formula & space group & system & method & remark & result \\
\hline
gas-phase ion-pair dissociation e⁻ + CF3CH2CHF2 → CHF2CH2CF2⁺ + F⁻ + e⁻ & - & parent molecule: 1,1,1,3,3-pentafluoropropane & PBE0-D3(BJ)//ωB97X-D3(BJ) & not checked against measurements & reaction threshold energy from thermochemistry at 0 K 10.01 eV \\
tetragonal (P42/nmc) Hf0.5Zr0.5O2 with Y on 12.5% of the cation sites and Ta on 12.5% of the cation sites & - & stress-free, one quasi-random Hf12Zr12Y4Ta4O64 cell & r2SCAN+rVV10 & - & mass per unit volume 8.217 g/cm^3; ω_eff of the polar phonons 228 1/cm \\
amorphous In-Ga-Zn oxide (In:Ga:Zn = 3:1:1) & - & In atom (bonded to 5 O; 3.93 Å from the defect) at an O vacancy (charge +2; the missing O was bonded to 2 In and 1 Ga; nearest metals Ga at 1.9 Å, In at 2.2 Å, In at 2.2 Å, In at 3.4 Å and In at 3.8 Å) & r2SCAN & such values missed their lab check, which had only other elements; a learned potential made the glass; includes a lasting rearrangement of the glass & indium-115 quadrupolar coupling C_Q -261 MHz; asymmetry parameter of the nuclear quadrupole interaction 0.66 \\
amorphous HfO2 with 6.7 OH per nm² & - & H2 adsorbed on a full inhibitor layer of butylphosphonic acid (bound by BuPO3H2 + OH* → PC4H10O3* + H2O; 3.3 per nm²), 1.19 nm² cell & optB88-vdW//r2SCAN+rVV10 & r2SCAN+rVV10 missed its lab check on layers' densities and losses; one patch of a glass that a learned potential made & adsorption energy of the intact molecule, negative when bound -0.03 eV \\
cubic CdS & No. 216 & interstitial arsenic atom (As(i)) & G0W0 from r2SCAN + r2SCAN relaxation energies & a lower state may be missing; the guest may have taken a host atom's site; not converged with the cell's size; not checked against measurements & acceptor level (0/−) above E_v 2.11 eV \\
stack of pseudomorphic Si0.5Ge0.5 on Si(001) & - & interface-1 & TASK & the same calculation in HSE06 missed its lab check & valence band offset (VBM of Si0.5Ge0.5 less that of Si) 0.49 eV \\
F⁺ fragment ion production via e⁻ + TaF5(OH2) → TaF4(OH2) + F⁺ + 2e⁻ in the gas phase & - & - & ωB97M-V//ωB97X-D3(BJ) & not checked against measurements & reaction threshold energy from thermochemistry at 0 K 23.65 eV \\
orthorhombic Pbcn Hf0.5Zr0.5O2 & - & epitaxial constraint: polar phase (001), biaxial strain -1%, orientation of lowest energy for this phase, 1 SQS, Hf16Zr16O64 & LDA & not checked against measurements & shortest cell edge in the pseudocubic setting 4.947 Å; length of the middle pseudocubic axis 5.146 Å; length of the longest pseudocubic cell edge 5.584 Å \\
pristine Mo(110) & - & reaction MoO2Cl2 → MoOCl2* + O* at a full inhibitor layer of butylamine (bound by BuNH2 → C4H10N* + ½ H2; 5.9 per nm²), less one molecule per cell,, 10 Pa gas pressure, 1.54 nm² cell & transition-state theory on rev-vdW-DF2//r2SCAN+rVV10 & not checked against measurements; from a constrained structure, not a true saddle; other bonds change too; the adsorbed precursor is ionized, so this holds only at about one per cell; the top may be a constrained point on the way into the layer; with estimated vibrations & log10(r_net / s⁻¹) per site at 250 °C, competing reactions neglected 3.0; log10(r_net / s⁻¹) per site at 400 °C, competing reactions neglected 2.2; log10(r_net / s⁻¹) per site at 550 °C, competing reactions neglected 1.8 \\
the Σ59 (7-13)[11-2] symmetric tilt grain boundary in fcc Ir & - & - & PBEsol & the same calculation in r2SCAN missed its lab check & grain boundary energy 2.097 J/m² \\
gaseous ZnEt(vinyl) & - & name: ethyl(vinyl)zinc & binary-encounter-Bethe (BEB) theory on Hartree-Fock orbitals with an ωB97M-V threshold & not checked against measurements & maximum total EI cross section 13.4 Å²; electron energy at the ionization cross section maximum 74 eV \\
a-In–Ga–Zn–O with cation ratio In:Ga:Zn = 4:2:3 & - & 96 O atoms, pristine structure from quench run 5 & r2SCAN & not checked against measurements; a learned potential made the glass & average initial-state O 1s binding energy shift of the 6 atoms bonded to 1 Ga and 2 Zn, relative to the average over all O atoms -0.23 eV; average initial-state O 1s binding energy shift of the 3 atoms bonded to 1 Ga and 3 Zn, relative to the average over all O atoms 0.38 eV; average initial-state O 1s binding energy shift of the 10 atoms bonded to 2 In and 1 Ga, relative to the average over all O atoms -0.10 eV; initial-state ⟨ΔE_B⟩ for O 1s (7 sites coordinated by 2 In, 1 Ga and 1 Zn, relative to ⟨E_B⟩ of all O sites) 0.43 eV; average initial-state O 1s binding energy shift of the 6 atoms bonded to 2 In and 1 Zn, relative to the average over all O atoms -0.55 eV; average initial-state O 1s binding energy shift of the 12 atoms bonded to 2 In and 2 Zn, relative to the average over all O atoms 0.02 eV \\
dissociative ionization of gas-phase MnO(OH) by electron impact to give Mn(OH)⁺ + O + 2e⁻ & - & - & B2GP-PLYP-D3(BJ)//ωB97X-D3(BJ) & not checked against measurements & reaction threshold energy from thermochemistry at 0 K 11.33 eV \\
pristine AlN (10-10) facet & - & surface Al atom (bonded to 3 N, and to C of the adsorbate; 0.1 Å above the adsorbate-free surface's top heavy atom) beside intact adsorbed C2H4, coverage = 1.08/nm2 & r2SCAN+rVV10 & - & smallest bonded Al–N distance 1.88 Å; maximum Al–N bond length 1.94 Å; length of the Al-C bond to the adsorbed species 1.97 Å \\
antipolar ZrO2 (orthorhombic, Pbca, No. 61) with site occupancies of 6.25% Al (cation) and 3.12% F (anion) & - & no applied stress, one SQS realization with cell contents Zr30Al2O62F2 & r2SCAN+rVV10 & not checked against measurements & shortest cell edge in the pseudocubic setting 5.021 Å; length of the middle pseudocubic axis 5.074 Å; length of the longest pseudocubic cell edge 5.225 Å \\
monoclinic GaInO4Zn & No. 10 & vacancy–vacancy complex (Vac(In)–Vac(O)), Ga and Zn ordered in rows, charge 0, spin 1/2, on the In site with 6 O at a mean 2.19 Å and the O site with 3 In and 1 Zn at a mean 2.12 Å, about Cs symmetry, nucleus: In with 6 O at 2.15 to 2.21 Å, 3.82 Å from the atom with the most spin & PBEsol on HSE06 geometries & the isotropic part lacks core polarization & A_iso(¹¹⁵In) -0.79 MHz; ¹¹⁵In anisotropic HF coupling A_aniso (A∥ = A_iso + 2A_aniso) 0.28 MHz \\
an interstitial O2 molecule in amorphous In-Ga-Zn oxide (In:Ga:Zn = 1:3:6) & - & at a site beside a void where it rests at charge 0 as a triplet O2 molecule, with O bonded to Zn at 2.32 Å, and O bonded to no metal, Fermi level at the conduction band minimum, against O2 gas & r2SCAN & a learned potential made the glass; not checked against measurements, and a related check on crystals missed; without dispersion; one site in one model; includes a lasting rearrangement of the glass & E_form, charge state -2 -0.77 eV \\
gaseous tetrachlorooxomolybdenum (MoOCl4) & - & Mo atom (bonded to O and 4 Cl), free gas-phase molecule & PBEsol ΔSCF on r2SCAN+rVV10 geometries & its lab check passed, but lacked some of these elements; its calibration, in a metal, may not carry over; functionals disagree widely; less sure for a transition metal in a compound & Mo 3d5/2 XPS binding energy on the vacuum scale with single-line experimental calibration 239.53 eV \\
initially bare CoSi2(111), ending in a Si-Co-Si trilayer, after adsorbing 16.4 F per nm² & - & removal of one surface atom as SiF4(g), lateral cell area of 1.10 nm² & RPBE//r2SCAN+rVV10 & not checked against measurements; a rebuilt layer, which a real surface needn't reach; an upper bound; r2SCAN+rVV10's magnetism here may be an artefact & lowest-energy removal cost among the sites examined, any ligands taken off the surface -0.55 eV \\
gas-phase reaction AlI3 + H2S → AlI2(SH) + HI & - & - & transition-state theory on ωB97M-V//PBE0-D3(BJ) & not checked against measurements; the saddle lies below the separated products; the barrier from the reactants' complex may be much higher & log10(k′/s⁻¹), with k′ the pseudo-first-order rate constant at 100 Pa co-reactant and 200 °C 0.9; log10(k′/s⁻¹), with k′ the pseudo-first-order rate constant at 100 Pa co-reactant and 300 °C 1.3; log10(k′/s⁻¹), with k′ the pseudo-first-order rate constant at 100 Pa co-reactant and 400 °C 1.6 \\
layered hexagonal (held flat) GaN with La on 33.3% of the cation sites & - & stress-free, one quasi-random Ga32La16N48 cell & r2SCAN+rVV10 & not checked against measurements & relative energy (wurtzite phase = 0) 295.5 meV per formula unit \\
pristine Ru(0001) & - & inhibitor layer of 1,2,4-triazole (bound by triazole → C2H3N3*), lateral cell area: 1.57 nm² & rev-vdW-DF2//r2SCAN+rVV10 & r2SCAN+rVV10 missed its lab check on layers' densities and losses & areal density at saturation (limit: no sites left, or further molecules bound more than 1.6 eV less strongly than the first) 3.8 molecules per nm² \\
interstitial N in a stack of amorphous Al2O3 between W(110) electrodes with 6.2 more O per nm² & - & 1.3 Å from the electrode's outer plane at interface 1, 8.8×10¹³ per cm² & r2SCAN & one site in one model; the defect moves or rebonds away from this site; includes a wider rearrangement of the stack; another form of the defect shifts it differently; only its sign was checked against measurements & ΔSBH for electrons (positive = increase in effective work function) 0.15 eV \\
Zn/Ti co-substituted wurtzite AlN with cation-site fractions of 8.33% Zn and 8.33% Ti & - & (0001)-oriented film at +3% biaxial strain, single Al40Zn4Ti4N48 special quasirandom structure & r2SCAN+rVV10 & - & mean BEC of Al perpendicular to c 2.61 e; mean Z*_∥(Al), parallel to c 2.81 e; mean BEC of Zn perpendicular to c 1.85 e; mean Z*_∥(Zn), parallel to c 2.12 e; mean BEC of Ti perpendicular to c 3.38 e; mean Z*_∥(Ti), parallel to c 4.22 e \\
the transition state of the gas-phase ligand exchange Si(CH3)3(N(CH3)2) + AlCl3 → SiCl(CH3)2(N(CH3)2) + Al(CH3)Cl2 & - & singlet path & ωB97X-D3(BJ) & - & absolute frequency of the imaginary mode 88 1/cm; Hirshfeld partial charge summed over the first reactant's atoms 0.42 e \\
clean NiSi(010) (Pnma setting, b the shortest axis) & - & Cl atom (bonded to Si of the surface) of reacted ClF3 (split into Cl (on Si) and 3 × F (on Si)), coverage = 0.89/nm2 & r2SCAN ΔSCF on r2SCAN+rVV10 geometries & its lab check passed, but had no case like this; the thin slab distorts; the surface is metastable, as it has a lower form; other products may be lower & Cl 2p3/2 binding energy (referenced to the Fermi level, calibrated to one measured line) 198.40 eV \\
cubic AlRu(211) surface & No. 221 & - & r2SCAN+rVV10//rev-vdW-DF2 & not checked against measurements & work function 4.62 eV \\
gaseous TeOF3 & - & name: trifluorooxotellurium & ωB97X-D3(BJ) & - & Te Hirshfeld charge 0.81 e; O Hirshfeld charge -0.14 e; least positive Hirshfeld charge at a single F center -0.25 e; highest q_Hirshfeld among the F atoms -0.18 e; Hirshfeld spin density on Te 0.01; Hirshfeld spin density on O 0.92 \\
the gas-phase dissociative electron attachment e⁻ + MoCp(NH2)2 → MoCp(NH2)⁻ + NH2 & - & - & PBE0-D3(BJ)//ωB97X-D3(BJ) & not checked against measurements; a ground state's spin is unsure & reaction threshold energy from thermochemistry at 0 K 2.87 eV \\
PtSi & Pnma & free-standing 0.9 nm thick (010) film, 5 atomic layers & r2SCAN & - & geometry-optimised interlayer separation (layers 1 and 2 from the top) 1.676 Å; geometry-optimised interlayer separation (layers 2 and 3 from the top) 1.815 Å; geometry-optimised interlayer separation (layers 3 and 4 from the top) 1.815 Å \\
SiF3N(CH3)2(ads) → SiF2N(CH3)2(ads) + F(ads) on hexagonal MoSi2(10-11) (Si termination) & - & - & harmonic transition-state theory on optB88-vdW//rev-vdW-DF2 & the same calculation in rev-vdW-DF2 missed its lab check on barriers & log10(k_f/s⁻¹) at 200 °C -0.7; log10(k_f/s⁻¹) at 300 °C 1.3; log10(k_f/s⁻¹) at 400 °C 2.6; base-10 logarithm of the per-site reverse rate constant in s⁻¹ at 300 °C and unit coverages -1.4; log10 of the reactive sticking coefficient at 300 °C -10.5 \\
neutral In atom interacting with a neutral Pt atom in vacuum & - & minimum-energy electronic state among those found & scalar-relativistic r2SCAN & - & ε_HOMO(R = 0.4 Å) -5.26 eV; ε_HOMO(R = 0.45 Å) -5.79 eV; ε_HOMO(R = 0.5 Å) -6.17 eV; ε_HOMO(R = 0.6 Å) -2.70 eV; ε_HOMO(R = 0.7 Å) -2.57 eV; ε_HOMO(R = 0.8 Å) -3.48 eV \\